First-principles data

| formula | space group | system | theory | remark | energy relative to the R3 order with 100% unlike pairs [meV/atom] |
|---|---|---|---|---|---|
| LiSc2BiO6 | R3 | R3 configuration, 75% heteroatomic pairs | DFT-HSE06 | - | -15.33 |
| SnZnGe2O6 | R3 | R3 configuration, 42% heteroatomic pairs | DFT-r2SCAN | - | -211.7 |
| YCr2AlO6 | R3 | R3 configuration, 50% heteroatomic pairs | PET-OMat-S+D3(BJ) (machine-learned potential) | not the ground state | -10.92 |
| Na2ScInCl6 | R3 | R3 configuration, 25% heteroatomic pairs | SevenNet-0 (machine-learned potential) | - | -3.867 |